First-principles data

We ran DFT-PBEsol on Cl substituting for O (site 4 of 4) in magnesium zinc oxide (Mg<sub>3</sub>ZnO<sub>4</sub>) [Pmm2] (1 out of 16) (remark: doubtful) and found that its substitutional energy is 4.26 eV.
We ran DFT-PBEsol on the (11-20) surface of CdGePAs [R3m] (6.2 Å film) and found that its average DOS within approximately ±0.2 eV of the Fermi level is 0.321 states/eV per atom.
We ran MACE-MPA-0 (machine-learned potential) on the (100) surface plane of hafnium titanium oxide (HfTiO<sub>4</sub>) [I-4m2] (3.9 Å thick) and found that its surface energy is 0.59 J m⁻².
We ran DFT-PBE on a sheet of Bi2S3 and found that its a-axis length is 4.048 angstrom, its lattice constant b is 7.013 angstrom, its average distance from each atom to its closest neighbor is 2.795 angstrom, its out-of-plane distance between the outermost atoms is 6.640 angstrom and its average nearest-neighbor distance around S (CN = 3) is 2.830 angstrom.
When the (0001) surface plane of hcp Fe [P6<sub>3</sub>/mmc] (5.7 Å thick) is calculated with DFT-PBE (remark: doubtful), the surface energy is 2.82 J m⁻². Experimentally, Fe (Im-3m) has a mean surface energy of 2.17 J/m².
We ran DFT-PBEsol on TaNbCN [R3m] and found that its average DOS within approximately ±0.4 eV of the Fermi level is 0.309 states/eV per atom.
When Zr substituting for Ti in titanium tantalum silicide (TiTaSi<sub>4</sub>) [F222] (1 out of 6) is calculated with DFT-r2SCAN, the substitutional energy is 0.21 eV.
When the (11-20) surface plane of ZrSiC<sub>2</sub> [P6<sub>3</sub>mc] (8.2 Å thick) is calculated with DFT-PBEsol, the ionization potential (IP) is 3.71 eV.
We ran DFT-PBE on a neutral Cd vacancy in a sheet of Cd2SbPS6 (30-atom cell) (remark: doubtful) and found that its work function Φ is 6.45 eV.
When Au3Y3Se4S2 [R3] is calculated with PET-OMat-S (machine-learned potential), the cell volume per atom is 26.7 A^3/atom.
When the neutral In vacancy in rhombohedral InGaAl2O6 [R3] (40-atom cell, μ_i = μ_i(pure element)) is calculated with PBEsol+D3 (remark: doubtful: it includes the strain energy of another functional's geometry), the formation energy E<sub>f</sub> is 8.37 eV.
We ran MACE-MPA-0+D3(BJ) (machine-learned potential) on a two-dimensional structure of BiSb<sub>5</sub>Te<sub>9</sub> [Cm] (2-layer-thick film) and found that its cleavage energy E<sub>cl</sub> is 0.50 J m⁻².
We ran DFT-PBE on a two-dimensional structure of Hf<sub>3</sub>S<sub>3</sub>Te<sub>2</sub>Se and found that its electron affinity is 4.72 eV.
When a neutral Ga-on-In antisite in indium gallium antimonide (InGa<sub>3</sub>Sb<sub>4</sub>) [P-4m2] (relative to the pure elements, supercell of 32 atoms) is calculated with MACE-MPA-0 (machine-learned potential), the formation energy E<sub>f</sub> is -0.08 eV.
When cesium lithium gallium hydride (Cs<sub>2</sub>LiGaH<sub>6</sub>) [P-3m1] is calculated with DFT-PBEsol, the ρ is 3.776 g/cm³, the average distance from each atom to its closest neighbor is 2.051 angstrom, the a-axis length is 6.045 angstrom, the unit-cell parameter c is 4.844 angstrom and the average nearest-neighbor distance around H (CN = 2) is 1.873 angstrom.
We ran DFT-PBE on CSi<sub>2</sub> [C2/m] and found that its cell volume per atom is 13.4 A^3/atom.